DFT results

V_O near the orthorhombic HfO2(100)/amorphous SiO2 interface, 0.3 Å into orthorhombic HfO2 from interface 1, site bonded to 2 Hf + 1 Si / HSE06 (remark: one site in one model; shallow levels aren't counted) / lowest-energy charge state with the Fermi level at the valence-band maximum of orthorhombic HfO2 2 e / stable charge q for EF at the CBM of orthorhombic HfO2 -2 e